| Crystal | Space group | Case | Method | Remark | Result |
|---|---|---|---|---|---|
| SiO₂ on (11̄00) 4H-SiC | - | Si atom (bonded to 4 C at 1.79 to 1.94 Å; 1.8 Å from the defect's centre; 1.1 Å into the 4H-SiC from the interface) at a C dangling bond (backed by three Si) (charge -1; 1.2 Å into the 4H-SiC from the interface) in a stack | HSE06 ΔSCF | atoms' shifts narrowly missed their lab check; one small model of the interface; the frozen core made Si's shifts 12% too large in test molecules | Si 2p core-level shift relative to the same atom in the defect-free structure -1.00 eV |
| the aqueous equilibrium [Cu(H2O)4]⁺ + C6H4N3⁻ ⇌ [Cu(C6H4N3)(H2O)] + 3 H2O | - | ligand, in any protonation state: benzotriazole | ωB97M-V/SMD//B3LYP-D4 with 12 explicit outer waters plus a DLPNO-CCSD(T) correction found without them | the same calculation in ωB97M-V/SMD missed its lab check; the method's mean absolute error on like measurements is 2.3 log units | log stability constant (log₁₀ K) at 25 °C 11.4 |
| amorphous InGaZnO4 (cooled at 270 K/ps) | - | O atom (bonded to 1 In, 1 Ga and 2 Zn; 4.00 Å from the defect) at interstitial H (charge -1; as a hydroxyl; nearest metals Zn at 2.5 Å, Ga at 2.6 Å, Zn at 2.6 Å, Ga at 2.8 Å and In at 2.8 Å) | r²SCAN | not checked against measurements; a learned potential made the glass; it may ionize in a larger cell; metals trap two of the electrons, and in HSE06 such forms are almost never as stable as charge +1; without the cell's charged background, about 0.2 eV higher per unit of positive charge; with the core hole its sign may differ | O 1s XPS binding energy shift (initial-state approximation) referenced to the mean of all O sites in the defect-free film 0.15 eV; defect-induced initial-state shift in the O 1s binding energy of the same atom 0.26 eV |
| amorphous In-Ga-Zn oxide (In:Ga:Zn = 2:2:1) | - | Ga atom (bonded to 4 O at 1.81 to 1.90 Å) (the lower in coupling of 2 such), defect-free, quenched sample 1 | HSE06 on r2SCAN geometries | such values missed their lab check; a learned potential made the glass | C_Q (e²qQ/h) of ⁷¹Ga -17.0 MHz |
| (2×1)-reconstructed Si(100) surface with each dimer capped by one OH and one H and all OH on the same side of the row | - | band of the O-H stretch of OH bonded to Hf and Si (one mode per cell) at the reacting site after the step O-H* + HfCl4 → O-HfCl3* + HCl, 1.2 nm² cell | GGA-PBEsol | not checked against measurements; the product may have lower forms | infrared band strength per cell for out-of-plane polarisation 75 km/mol |
| wurtzite GaN with Ca on 8.33% of the cation sites and Ge on 8.33% of the cation sites | - | stress-free, one quasi-random Ga40Ca4Ge4N48 cell | r2SCAN+rVV10 | - | effective coordination number (ECN) of Ga 3.9; average length of bonds to Ga 1.946 angstrom; effective coordination number (ECN) of Ca 4.0; average length of bonds to Ca 2.238 angstrom; effective coordination number (ECN) of Ge 3.9; average length of bonds to Ge 1.891 angstrom |
| gas-phase electron-impact dissociative ionization SiH₂(NSi₂H₆) + e⁻ → NSi₂H₆⁺ (rearranged) + SiH₂ + 2e⁻ | - | - | CCSD(T)//ωB97X-D3(BJ) | not checked against measurements | 0 K thermochemical threshold energy 9.50 eV |
| Co (0001), bare | - | inhibitor layer of aniline (bound by aniline → C6H6N* + ½ H2), 1.47 nm² cell | r2SCAN+rVV10 | this method missed its lab check on layers' densities and losses | differential adsorption reaction energy per molecule, 0 → 0.7 molecules/nm² (negative = exothermic) -1.77 eV; differential adsorption reaction energy per molecule, 0.7 → 1.4 molecules/nm² (negative = exothermic) -1.23 eV; differential adsorption reaction energy per molecule, 1.4 → 2 molecules/nm² (negative = exothermic) -0.99 eV; differential adsorption reaction energy per molecule, 2 → 2.7 molecules/nm² (negative = exothermic) -0.43 eV |
| ZrN | Fm-3m | Al migration by the vacancy mechanism, on N's site, paired with a vacancy of N | optB86b-vdW on r2SCAN geometries | not checked against measurements; activation energies built on it missed their lab check | activation energy for migration in three dimensions 2.56 eV; E_saddle,max (solute hops) − E_min (solute–vacancy pair) 2.56 eV |
| Al₂O₃-covered, cation-terminated In₀.₅Ga₀.₅As(001) | - | O atom (bonded to 3 Al at 1.80 to 1.96 Å; 2.7 Å from the defect's centre; 2.6 Å into the amorphous Al2O3 from the interface) at an O vacancy (charge +2; 3.3 Å into the amorphous Al2O3 from the interface) in a stack | HSE | one small model of the interface; the alloy is an ordered stand-in | q_O (IAO, ground state) -0.89 e |
| isolated neutral Al–Al atom pair | - | lowest electronic state found, spin-unrestricted | scalar-relativistic LDA | unlike r2SCAN's | net number of unpaired spins at a separation of 0.15 Å 0.00 |
| dissociative ionization of gas-phase PtBr(CO)₂ by electron impact to give Pt(CO)₂⁺ + Br + 2e⁻ | - | - | ωB97M-V//ωB97X-D3(BJ) | not checked against measurements | 0 K thermochemical threshold energy 10.32 eV |
| monoclinic HfO₂ | - | F-H pair (F_O–Hᵢ), charge +1, spin 1/2, on the O site with 3 Hf at a mean 2.08 Å, about C1 symmetry | PBEsol on HSE06 geometries | this charge is never the stable one | integrated spin density summed over all F sites 0.00 electrons; integrated spin density summed over all H sites 0.01 electrons; integrated spin density summed over all Hf sites 0.62 electrons; integrated spin density summed over all O sites 0.36 electrons |
| reaction Rh(CH2CHCH2)(CO)2(g) + 17/2 O3(g) → Rh(s) + 5 CO2(g) + 2 H2(g) + 17/2 O2(g) + 1/2 H2O(g) | - | - | r2SCAN+rVV10//rev-vdW-DF2 | this method missed its lab check, putting depositions too far uphill | electronic energy change of the reaction, ΔE -33.45 eV; Δ_rG at 200 °C, p_i = 1 bar for every gas -37.54 eV; Δ_rG at 300 °C, p_i = 1 bar for every gas -38.36 eV; Δ_rG at 400 °C, p_i = 1 bar for every gas -39.17 eV |
| AlN | P63mc | recoiling N atom, wurtzite structure, bonded to 4 Al, 192-atom cell at 0 K, kicked along [0.19 0.81 -1 0.17], 14° from pointing at a bonded neighbour, on a line that passes 0.4 Å from the Al atom 1.8 Å ahead, one trajectory after a recoil of 61.6 eV | r²SCAN | not checked against measurements | trajectory maximum of E_pot − E_pot(perfect crystal) 44.79 eV |
| HfO₂:Sr (Pca2₁, 3.12% cation-site substitution, 1.56% of O sites vacant for charge balance) | - | (001) film at -3% biaxial strain, one quasi-random Hf31SrO63 cell, uniform polarization reversal with oxygen crossing the cation planes, through Pbcm | r2SCAN+rVV10 | - | transition-state cell volume normalized per cation site 32.03 Å^3; calculated E_g (at the transition state) 3.88 eV |
| OH-terminated α-cristobalite SiO₂(101), 4.9 single SiOH/nm² | - | reaction O-SiH(NMe2)2* + H → O-SiH(NMe2)(NMeCH2)* + H2 (hydrogen abstraction by a radical; following O-H* + SiH(NMe2)3 → O-SiH(NMe2)2* + HNMe2; the grafted Si is bonded to one O of the surface), 1.63 nm² cell | rev-vdW-DF2//r2SCAN+rVV10 | not checked against measurements | activation barrier from the adsorbed state -0.01 eV; E_TS − E(separated reactants) -0.07 eV; reverse barrier height with respect to the products in their adsorbed state 0.47 eV; overall energy barrier including desorption (largest rise from any state to a later one) 0.04 eV |
| wurtzite Al₀.₆₇Sc₀.₃₃N(0001) capacitor with short-circuited Pt(111) electrodes | - | 8 cation planes thick, ordered alloy with zigzag chains of the rarer cation, fcc Pt strained to fit the film, abrupt single-domain model, with Si in place of all the outermost cations at its top interface | RPBE on r2SCAN+rVV10 geometries | not checked against measurements; an electrode reconstructed | change in mean electron barrier of both interfaces on polarization reversal (P_up − P_down) 0.13 eV; energy difference between polarization states (up minus down) 0.71 J m⁻² |
| water-induced Si–H bond rupture in SiH₂(GeH₃)–H, a cluster model for SiGe, in aqueous solution | - | 3 further explicit waters, in pure water, direct path with no adduct | LC-ωPBE-D3(BJ)/SMD//B3LYP-D4 | this method missed its lab check | free energy of the pre-reaction complex with respect to the isolated reactants at 25 °C 21.8 kJ/mol; ΔG‡ vs. separated reactants (Si–O formation, Si–H cleavage, 4 H transfers, 25 °C) 128.1 kJ/mol; Gibbs free energy change from the separated reactants to the product complex at 25 °C -31.7 kJ/mol |
| silver–tellurium neutral-atom pair in isolation | - | lowest electronic state found, spin-unrestricted | scalar-relativistic Hartree-Fock | unlike r2SCAN's | net number of unpaired spins at a separation of 0.45 Å 3; net number of unpaired spins at a separation of 0.5 Å 3 |
| Hf substituting for Al at the 180° domain wall on (101̄0) in wurtzite AlN | - | the zigzag inversion boundary IDB*, at +2% biaxial strain across the polar axis, charge +1, one defect per 93 Å² of wall, wall moving held flat | r2SCAN on r2SCAN+rVV10 geometries | not checked against measurements | pristine-wall migration barrier for the same area of wall 2.541 eV |
| zinc-blende AlAs | - | Ti substituting for Al (Ti_Al) | r2SCAN with HSE06 band edges | less sure for a partly filled d or f shell; this method missed its lab check | (0/+) CTL above the VBM 1.01 eV; (0/+) CTL below the CBM 1.08 eV; (−/0) CTL above the VBM 1.81 eV; (−/0) CTL below the CBM 0.28 eV |
| surface reaction CH₃C(CH)CH₂(ads) + O(ads) → CH₃C(CH)CH(ads) + OH(ads) on Mo(321) | - | - | rev-vdW-DF2 | - | breaking C-H bond distance at the TS 1.39 angstrom; forming H-O bond distance at the TS 1.27 angstrom; TS imaginary mode frequency with a frozen slab (absolute value) 1419 cm-1; total net Bader charge of the adsorbed species in the TS geometry -2.03 e; ZPE correction to E_a,fwd -0.15 eV |
| (001)-oriented ferroelectric BaTiO₃ film (P4mm) sandwiched between short-circuited TiN(001) electrodes | - | 16 cation planes thick, ending in TiO2 below and BaO above, rock-salt TiN strained to fit the film, abrupt single-domain model, polarized away from the top interface | LDA on r2SCAN+rVV10 geometries | not checked against measurements; the electrode is strained by up to 6.1%; carriers spilled into the film in r2SCAN+rVV10, so barriers and fields reflect a pinned band edge, not the interface; rough, as the potential in the film isn't linear | out-of-plane electric field in the film (negative when opposite to the polarization) 1.4 MV/cm |
| reaction MoI₄* + Si* → MoI₃* + SiI* on Si-terminated Mo₃Si(110) | - | - | harmonic transition-state theory on r2SCAN+rVV10//rev-vdW-DF2 | the same calculation in rev-vdW-DF2 missed its lab check on barriers; only an estimate, as no saddle converged | log10(k_f/s⁻¹) at 200 °C, per site at unit coverages 7.4; log10(k_f/s⁻¹) at 300 °C, per site at unit coverages 8.3; log10(k_f/s⁻¹) at 400 °C, per site at unit coverages 9.0; log₁₀(k_−1/s⁻¹), reverse step, per site with θ = 1 for each reacting adsorbate, T = 300 °C 3.5 |
| orthorhombic YPd | No. 63 | - | GGA-PBEsol | not checked against measurements | squared Drude plasma frequency (ħω_p)² along a 22.4 eV²; ħ²ω_p² (Drude, E ∥ b) 13.1 eV²; squared Drude plasma frequency (ħω_p)² along c 31.3 eV² |
| single water molecule incorporated molecularly or as two hydroxyl groups in amorphous indium gallium zinc oxide (In:Ga:Zn = 1:1:2) | - | Fermi level at the conduction band minimum, against water vapour | HSE06 (relaxed in HSE06) | a learned potential made the glass; not checked against measurements, and a related check on crystals missed; without dispersion | standard deviation over sites beside voids of the formation energy (charge 0, as two hydroxyls) 0.33 eV; standard deviation over sites beside voids of the formation energy (charge 0, as a whole molecule) 0.31 eV |
| solid Al2(C12H27O4Si)2(Me)4 (C12H27O4Si has SMILES CC(C)(C)O[Si]([O-])(OC(C)(C)C)OC(C)(C)C) | - | molecular crystal, space group Pnn2, 2 formula units per primitive cell | rev-vdW-DF2 | - | Al-O bond length (avg.) 1.885 angstrom; Al-C bond length (avg.) 1.972 angstrom; shortest non-bonded C...H distance between molecules 2.71 angstrom; minimum intermolecular H–H distance 2.19 angstrom; minimum intermolecular C–C distance 3.73 angstrom |
| tetragonal Re₂Al | No. 139 | vacancy on the Al sublattice (V_Al) | r²SCAN | - | defect relaxation volume (216-site supercell) -3.1 Å^3; distance from the vacancy to the nearest Re atom 2.63 angstrom |
| aqueous conversion of [TaO(C2H4NO2)2(OH)(H2O)] (distorted pentagonal bipyramidal, singlet, ligand bound by 2 amine N and 2 carboxyl O) to [TaO(C2H4NO2)(C2H5NO2)(OH)2] (octahedral, singlet, ligand bound by 1 amine N and 2 carboxyl O, protonated at amine N) | - | balanced by liquid water; ligand, in any protonation state: glycinate | r2SCAN-D4/SMD//B3LYP-D4 with no outer waters | not checked against measurements | ΔG° at 25 °C 3.9 kJ/mol |
| HCOO adsorbed on Ir(111) precovered with 1.9 (MeCp) per nm² | - | 1.61 nm² cell | RPBE//rev-vdW-DF2 | the same calculation in rev-vdW-DF2 missed its lab check on clean surfaces; the clean surface's cell may differ in width | change in adsorbate binding energy from the clean surface (positive = weakened, negative = strengthened) 0.22 eV |
| B-Nb₂O₅ | - | H substituting for O (H_O), on the 8f site with 2 Nb neighbours at a mean 1.94 Å | r²SCAN | - | Bader charge on H for defect charge state q = +1 -0.51 e |